Simulation summary

Heusler HfPd2Sn (+0.8% equibiaxial strain in (001)) was studied in DFT-LDA, where its density of electronic states g(E) within roughly 0.2 eV on either side of the Fermi level equals 0.396 states/eV per atom, its avg. Fermi velocity vF equals 5.234 10⁵ m/s, its strain-induced change in total energy equals -0.275 meV atom⁻¹ and its average of the two in-plane principal stresses (tension taken as positive) equals -0.326 GPa.
TiMoCAs (P-6m2, #187) was studied in r²SCAN-L, where its density of electronic states g(E) within roughly 0.2 eV on either side of the Fermi level equals 0.418 states/eV per atom.
Within WC+SOC, the Ta-Ti-Ru compound TaTi2Ru (P4/mmm, #123) (using the ZrTi2Ru cell parameters) is found to have a density of electronic states g(E) within roughly 0.2 eV on either side of the Fermi level of 0.936 states/eV per atom and an avg. Fermi velocity vF of 3.251 10⁵ m/s.
Within SOGGA11, the Ag-Zn-Cd compound Ag2ZnCd (I-4m2, #119) is found to have a density of electronic states g(E) within roughly 0.2 eV on either side of the Fermi level of 0.258 states/eV per atom and an avg. Fermi velocity vF of 12.28 10⁵ m/s.
the magnesium zirconium nitride MgZr3N (Pmmm, #47) was studied in GAM, where its density of electronic states g(E) within roughly 0.2 eV on either side of the Fermi level equals 0.566 states/eV per atom.
Within DFT-LDA, LaTaNbAu2 (I-4m2) is found to have a density of electronic states g(E) within roughly 0.2 eV on either side of the Fermi level of 1.276 states/eV per atom.
the W-Al compound WAl (P6_3/mmc, #194) was studied in SCAN, where its density of electronic states g(E) within roughly 0.2 eV on either side of the Fermi level equals 0.519 states/eV per atom and its avg. Fermi velocity vF equals 7.094 10⁵ m/s.
Within r2SCAN meta-GGA, TiNiGa (P-62m) is found to have a density of electronic states g(E) within roughly 0.2 eV on either side of the Fermi level of 0.595 states/eV per atom.
Within r2SCAN meta-GGA, RhPdNi2Ge2 (P4mm) is found to have a density of electronic states g(E) within roughly 0.2 eV on either side of the Fermi level of 0.377 states/eV per atom, a direction-averaged Drude plasma frequency of 3.718 eV, an ab-plane unscreened plasma frequency of 3.876 eV, a c-axis Drude plasma frequency of 3.380 eV, an orientation-averaged ρλ product of 16.14 10⁻¹⁶ Ω m² and a basal-plane ρλ of 15.05 10⁻¹⁶ Ω m².
Within r2SCAN meta-GGA, MgMnPt4Au2N2 (I4/mmm, #139) (remark: not the ground state) is found to have a density of electronic states g(E) within roughly 0.2 eV on either side of the Fermi level of 0.343 states/eV per atom, an electron spin polarization in an energy window around EF of -3.19 % and a largest local spin magnetic moment μ_spin of 3.377 Bohr magnetons.
Within HSE06 hybrid DFT, the indium tin antimonide In4SnSb (P4mm, #99) is found to have a density of electronic states g(E) within roughly 0.2 eV on either side of the Fermi level of 0.407 states/eV per atom.
Within revTPSS, TaTi2SiC4 (P3m1, #156) ([0001] axis strained uniaxially by -1.6%) is found to have a density of electronic states g(E) within roughly 0.2 eV on either side of the Fermi level of 0.263 states/eV per atom.
SrAlZn2Si2 (P-3m1) was studied in optB86b-vdW, where its density of electronic states g(E) within roughly 0.2 eV on either side of the Fermi level equals 0.302 states/eV per atom.
Within OFR2, YRhC2 (Amm2) (-2% uniaxial strain along [010]) is found to have a density of electronic states g(E) within roughly 0.2 eV on either side of the Fermi level of 0.199 states/eV per atom, a strain-induced change in total energy of 3.645 meV atom⁻¹ and a uniaxial stress (tension positive) of -4.298 GPa.
Within HSE06 hybrid DFT, CaYZn2Ga4 (Amm2) is found to have a density of electronic states g(E) within roughly 0.2 eV on either side of the Fermi level of 0.280 states/eV per atom.
the lanthanum silver antimonide LaAgSb (P6_3/mmc, #194) was studied in AM05, where its density of electronic states g(E) within roughly 0.2 eV on either side of the Fermi level equals 0.661 states/eV per atom.
Within HSE06 hybrid DFT, the Fe-Co-Pt compound Fe2CoPt3 (P2/m, #10) is found to have a density of electronic states g(E) within roughly 0.2 eV on either side of the Fermi level of 0.241 states/eV per atom, an electron spin polarization in an energy window around EF of -31.57 % and a largest local spin magnetic moment μ_spin of 3.645 Bohr magnetons.
the barium cobalt oxide Ba2CoO3 (Immm, #71) was studied in DFT (PBEsol), where its density of electronic states g(E) within roughly 0.2 eV on either side of the Fermi level equals 0.777 states/eV per atom, its electron spin polarization in an energy window around EF equals -86.68 %, its G_VRH equals 38.05 GPa, its polycrystalline Young's modulus (Hill) equals 100.0 GPa, its polycrystalline Poisson's ratio ν (Hill average) equals 0.315 and its longitudinal sound speed in the polycrystalline material equals 4.635 km/s.
the Hf-Ti-In compound HfTi2In (P4/mmm, #123) was studied in r2SCAN meta-GGA, where its density of electronic states g(E) within roughly 0.2 eV on either side of the Fermi level equals 0.956 states/eV per atom, its direction-averaged Drude plasma frequency equals 3.290 eV, its ab-plane unscreened plasma frequency equals 3.207 eV, its c-axis Drude plasma frequency equals 3.449 eV, its orientation-averaged ρλ product equals 13.85 10⁻¹⁶ Ω m² and its basal-plane ρλ equals 14.51 10⁻¹⁶ Ω m².
Within optB88-vdW, V6TaMo (P4/mmm) is found to have a density of electronic states g(E) within roughly 0.2 eV on either side of the Fermi level of 1.642 states/eV per atom.
the Hf-In compound HfIn5 (Cmmm, #65) was studied in LAK, where its density of electronic states g(E) within roughly 0.2 eV on either side of the Fermi level equals 0.447 states/eV per atom.
Within DFT-LDA, the magnesium cadmium zinc telluride Mg2CdZnTe4 (R3m, #160) is found to have a density of electronic states g(E) within roughly 0.2 eV on either side of the Fermi level of 0.368 states/eV per atom.
TiRhAl5 (P4/mmm) was studied in DFT-LDA, where its density of electronic states g(E) within roughly 0.2 eV on either side of the Fermi level equals 0.388 states/eV per atom.
the Ba-Rh-Sn compound BaRh2Sn (R-3m, #166) ([0001] axis strained uniaxially by +1.5%) was studied in DFT-LDA, where its density of electronic states g(E) within roughly 0.2 eV on either side of the Fermi level equals 0.732 states/eV per atom and its avg. Fermi velocity vF equals 4.143 10⁵ m/s.